First-principles data

formula, case, theory, surface energy of the lowest termination of (100) at the Si-rich limit [J/m²], work function of the lowest termination of (100) at the Si-rich limit [eV]
B20 cobalt monosilicide, "face: (1 0 0), rich: Si", r2SCAN, 2.03, 4.70